Computed values

r2SCAN+rVV10 predicts that a cluster of 3 Mg atoms on a single layer of 1T-HfS₂ (energetically best mounded or standing shape) has a shortest Mg-Mg bond length in the cluster of 2.94 Å, a shortest adsorbate–S(surface) distance of 2.53 Å, a cluster net spin magnetic moment from Hirshfeld analysis of 0.0 μB and an adhesion energy of the cluster to the support, without cluster relaxation energy (positive = attractive) of 3.97 eV.